First-principles data

Compound	Case	Theory	Remark	Segregation energy from the fifth atomic layer to the third atomic layer (negative if favourable) [eV]
H-covered 4H-SiC(000-1)	neutral O atom on C's site, 0.98 nm² cell	r2SCAN+rVV10	this method missed its lab check; includes a rearrangement of the surface	0.11
H-covered GaN(0001)-2×2 with N adatoms	neutral Mg atom on Ga's site, 1.05 nm² cell	HSE06-D3(BJ)//r2SCAN+rVV10	r2SCAN+rVV10 missed its lab check; the polar slab has an unscreened field	-0.54